tetragonal CuGaSe₂(110) with a tetragonal AlGaAs₂(100) [zincblende (110)] overlayer was studied in r2SCAN+rVV10 (remark: not checked against measurements), where its VBO (AlGaAs₂ relative to CuGaSe₂) equals -0.15 eV and its CBO (AlGaAs₂ relative to CuGaSe₂) equals 0.65 eV. monoclinic La₂SiO₅(010) with a cubic KHgF₃(110) overlayer was studied in r2SCAN+rVV10 with HSE06 band edges, where its VBO (KHgF₃ relative to La₂SiO₅) equals 0.13 eV and its CBO (KHgF₃ relative to La₂SiO₅) equals -3.95 eV. Within r2SCAN+rVV10, trigonal La₂O₃(0001)/cubic NiAl(111) (remark: this method missed its lab check) is found to have a zero-frequency relative permittivity of the film in the normal direction of 25.1. Within r2SCAN+rVV10, rhombohedral Sb(0001)/rhombohedral Y₆WO₁₂(101̄1) is found to have a shortest film–substrate distance of 2.15 Å and an interface dipole (ID) of 0.79 eV.